First-principles data

r2SCAN gives a neutral Nb vacancy (8-fold site) in Nb3Ru5B2 (P4/mbm) (40-atom cell) a mean outward shift of the defect site's first shell of neighbours of -0.046 Å and a largest shift of a host atom of 0.138 Å.
r2SCAN predicts that the V_In⁰ defect (site 4 of 6) in In6AlP6As (R3m, No. 160) (supercell of 42 atoms) has a mean outward shift of the defect site's first shell of neighbours of -0.119 Å and a largest shift of a host atom of 0.193 Å.
r2SCAN predicts that a neutral Al-on-Ni antisite in NiAl2O4 (Imma) (28-atom cell) has a mean outward shift of the defect site's first shell of neighbours of -0.128 Å and a largest shift of a host atom of 0.171 Å.
r²SCAN+D3(BJ) predicts that the V_Ta⁰ defect in TaMoS4 (P1, No. 1) (supercell of 36 atoms) has a mean outward shift of the defect site's first shell of neighbours of 0.035 Å and a largest shift of a host atom of 0.127 Å.
r2SCAN predicts that the V_Pd⁰ defect in MgScPdNi (F-43m, No. 216) (supercell of 32 atoms) has a mean outward shift of the defect site's first shell of neighbours of -0.059 Å and a largest shift of a host atom of 0.115 Å.
r2SCAN gives a neutral Ba vacancy in BaSi (Pnma) (32-atom cell) a mean outward shift of the defect site's first shell of neighbours of 0.084 Å and a largest shift of a host atom of 0.158 Å.
r²SCAN+rVV10 predicts that a neutral Cd-on-Te antisite (next to 2 Cd and 4 Pb) in PbCdSTe (Pmm2) (32-atom cell) has a mean outward shift of the defect site's first shell of neighbours of -0.049 Å and a largest shift of a host atom of 0.511 Å.
PBEsol predicts that the V_Co⁰ defect in UCo2Si2 (Fmmm, No. 69) (supercell of 30 atoms) has a mean outward shift of the defect site's first shell of neighbours of -0.278 Å and a largest shift of a host atom of 0.284 Å.
r2SCAN predicts that a neutral Ag vacancy (site 2 of 6) in Ag15In4Bi (P4/mmm) (40-atom cell) has a mean outward shift of the defect site's first shell of neighbours of -0.039 Å and a largest shift of a host atom of 0.105 Å.
r2SCAN gives the V_Se⁰ defect in ordered PbS0.5Se0.5 (P4/mmm, No. 123) (supercell of 32 atoms) a mean outward shift of the defect site's first shell of neighbours of -0.098 Å and a largest shift of a host atom of 0.106 Å.
r²SCAN+D3(BJ) gives the Te_Se⁰ defect (site 7 of 7) in Ga7AlTeSe7 (P3m1, No. 156) (supercell of 48 atoms) a mean outward shift of the defect site's first shell of neighbours of 0.102 Å and a largest shift of a host atom of 0.104 Å.
r2SCAN predicts that the Co_Al⁰ defect (site 2 of 2) in TiCo4Al3 (I4/mmm, No. 139) (supercell of 32 atoms) has a mean outward shift of the defect site's first shell of neighbours of -0.036 Å and a largest shift of a host atom of 0.042 Å.
PBEsol predicts that a neutral Cu vacancy (site 3 of 3) in Mg2Cu5Ga4 (Fmmm) (33-atom cell) has a mean outward shift of the defect site's first shell of neighbours of -0.085 Å and a largest shift of a host atom of 0.337 Å.
r2SCAN predicts that the Na_Al⁰ defect in Na2H4AlO4Cl (P4/nmm, No. 129) (supercell of 48 atoms) has a mean outward shift of the defect site's first shell of neighbours of 0.433 Å and a largest shift of a host atom of 0.433 Å.
HSE06 gives a neutral O vacancy in PbB2ZrO6 (R-3) (30-atom cell) a mean outward shift of the defect site's first shell of neighbours of -0.227 Å and a largest shift of a host atom of 0.354 Å.
r2SCAN gives the V_Bi⁰ defect (site 1 of 2) in SrBi2SnO6 (R3, No. 146) (supercell of 30 atoms) a mean outward shift of the defect site's first shell of neighbours of 0.203 Å and a largest shift of a host atom of 0.738 Å.